Calculated properties

Crystal; Symmetry; Theory; Result
AgHg(SO4)2; C2/m; r2SCAN; ΔHf -1.1 eV per atom
Pb2ZrTiO6 (PZT 50/50); R3m, rhombohedral; r2SCAN; "Ti 3d PDOS per atom integrated over occupied states 1.9; centroid of the occupied Ti 3d PDOS (E_VBM = 0) -3.31 eV; O 2p PDOS per atom integrated over occupied states 4.9; centroid of the occupied O 2p PDOS (E_VBM = 0) -2.37 eV"
ScMgPt5Si2; P4/mmm, tetragonal; r2SCAN; ΔHf -0.9 eV per atom
TiMoB3; Cmcm; r2SCAN; ρλ product along the least favorable axis 14.3 ×10⁻¹⁶ Ω m²
Mg2AgSn2; Cmmm, orthorhombic; r2SCAN; "absorptive part of the interband relative permittivity at 3 eV 5.9; absorptive part of the interband relative permittivity at 5 eV 2.6"
η-AuSn4; Ccce, orthorhombic; r2SCAN; "ωp 5.35 eV; rms Fermi velocity ⟨v_F²⟩^(1/2) 7.96 ×10⁵ m/s; λ × ρ0 15.0 ×10⁻¹⁶ Ω m²; minimum plasma energy ħω_p 5.22 eV; largest principal plasma frequency 5.55 eV; ρλ product along the best axis 13.5 ×10⁻¹⁶ Ω m²"
CsRbTe5; Cm; r2SCAN+rVV10; "stiffness matrix element C44 7.2 GPa; stiffness matrix element C55 13.2 GPa; stiffness matrix element C66 13.8 GPa; stiffness matrix element C15 -5.3 GPa; stiffness matrix element C25 -5.2 GPa; stiffness matrix element C35 2.9 GPa"
CsGd2Ag3Se5; Cmcm; r2SCAN+rVV10; "stiffness matrix element C11 90.3 GPa; stiffness matrix element C12 43.2 GPa; stiffness matrix element C13 22.0 GPa; stiffness matrix element C22 75.6 GPa; stiffness matrix element C23 25.0 GPa; stiffness matrix element C33 86.8 GPa"
CsAlTe3; P21/c, monoclinic; r2SCAN+rVV10; "band gap pressure coefficient -95.9 meV/GPa; calculated bandgap volume deformation potential αV 1.27 eV; calculated dE_g^dir/d ln V -0.14 eV; inverse volume compressibility 13.3 GPa"
Cu2FeCrO4; P-3m1, trigonal; HSE06; calculated minimum direct band gap 1.75 eV
EuAl2Ge; Pnma; r2SCAN; "maximum spin moment within an atomic sphere 6.82 μ_B; relative energy of the lowest-lying non-altermagnetic spin structure (lowest altermagnet taken as zero) -8.3 meV per magnetic atom"
Sr2Cu5Ge3; Ibam; r2SCAN; "average QTAIM charge of Sr 1.38 e; average QTAIM charge of Cu -0.24 e; average QTAIM charge of Ge -0.51 e"